DFT results

According to HISS, an As dangling bond backed by one As atom, one Ga atom and one In atom near the Al₂O₃ interface with the As-terminated (001) face of In₀.₅Ga₀.₅As (1.4 Å into the In0.5Ga0.5As from interface 2, the lower As-terminated (001) face of In0.5Ga0.5As against Al2O3, total charge 0, reaction: among the atoms of As• + H2O, a step that breaks O-H and forms As-H) (remark: one path at one site in one model; the reactants have a lower arrangement; not checked against measurements) has a reaction energy (final less initial state) of -0.11 eV. According to hybrid DFT (HSE06), a Si dangling bond (backed by three O) near the interface of SiO2 on the polar faces of 4H-SiC (4.6 Å into the amorphous SiO2 from interface 1, the Si face, (0001), of 4H-SiC against SiO2, total charge 0, reaction: Si• + HCl → Si-Cl + H) (remark: one path at one site in one model; not checked against measurements) has a reaction energy (final less initial state) of -0.19 eV. According to HISS, a silicon dangling bond back-bonded to one oxygen and two germanium atoms near the interface of HfO₂/SiO₂ on Si₀.₇₅Ge₀.₂₅(001) biaxially strained to match silicon (0.4 Å into the Si0.75Ge0.25 from interface 4, the lower (001) face of Si0.75Ge0.25 against SiO2, total charge 0, reaction: among the atoms of Si• + H2S, a step that breaks Hf-S and forms Si-S and Hf-H) (remark: one path at one site in one model; not checked against measurements) has a reaction energy (final less initial state) of 0.55 eV. At the DFT (r2SCAN) level, an N dangling-bond defect (Ga2Al back-bonded) in the near-interface region of the Al₂O₃/Al₀.₂₅Ga₀.₇₅N(0001) stack (1.1 Å into the Al0.25Ga0.75N from interface 2, the N face, (000-1), of Al0.25Ga0.75N against Al2O3, total charge 0, reaction: N• + H2 → N-H + H) (remark: one path at one site in one model; the start was held apart, and is no minimum; not checked against measurements) shows a reaction energy (final less initial state) of -0.53 eV. According to DFT (r2SCAN), a Si dangling bond (backed by three Si) near the interface of HfO2/SiO2 on Si(001) (0.6 Å into the Si from interface 4, the lower (001) face of Si against SiO2, total charge 0, reaction: Si• + H2 → Si-H + H) (remark: one path at one site in one model; the released atom ends up bonded, not free; an end point may not be fully relaxed; the path dips below its end; the same calculation in HSE06 missed its lab check) has a reaction energy (final less initial state) of 0.32 eV. At the RPBE level, Al₂O₃/Ge(001) interface with a nearby oxygen vacancy (0.4 Å into the amorphous Al2O3 from interface 1, the upper (001) face of Ge against Al2O3, total charge 0, reaction: among the atoms of the O vacancy + H2, a step that breaks Ge-H, Ge-H and Al-O and forms Ge-H, Ge-H, Ge-O, O-Al, Al-O and Al-H) (remark: one path at one site in one model; not checked against measurements) shows a reaction energy (final less initial state) of 0.15 eV. At the r2SCAN+rVV10 level, a regular Si-O bond near the interface of SiO2 on Si(001) (0.7 Å into the amorphous SiO2 from interface 1, total charge 0, reaction: among the atoms of Si-O + H2O, a step that breaks O-H and forms Si-O and O-H) (remark: one path at one site in one model; the reactants have a lower arrangement; not checked against measurements) shows a reaction energy (final less initial state) of 0.76 eV. According to r2SCAN+rVV10, intact Hf–O bond near the amorphous HfO₂/amorphous InGaZn₄O₇ interface (0.9 Å into the amorphous HfO2 from interface 1, total charge 0, reaction: Hf-O + H2 → Hf-H + H-O) (remark: one path at one site in one model; an end point may not be fully relaxed; the path dips below its start; not checked against measurements) has a reaction energy (final less initial state) of -0.04 eV.